{"compound": "a Ge vacancy near the interface of SiO2 on Si0.75Ge0.25(001) strained to Si", "system": "0.5 Å into the Si0.75Ge0.25 from interface 1, at a site bonded to 1 Ge + 3 Si", "method": "HSE06", "remark": "one site in one model; one charge is only metastable; includes a wider rearrangement of the stack; this method missed its lab check", "transition level above valence band of Si0.75Ge0.25 (0/-1) [eV]": 1.60, "transition level below conduction band of Si0.75Ge0.25 (0/-1) [eV]": -0.69, "transition level above valence band of amorphous SiO2 (0/-1) [eV]": 5.35, "transition level below conduction band of amorphous SiO2 (0/-1) [eV]": 2.12}